First-principles data

At the LAK level, Ti5Se2S2 (space group C2/m, monoclinic) (remark: doubtful: it includes the strain energy of another functional's geometry) shows an energy of mixing ΔE_mix (reference states: Ti5Se4 and Ti5S4, both in space group I4/m) of -3.955 meV per atom.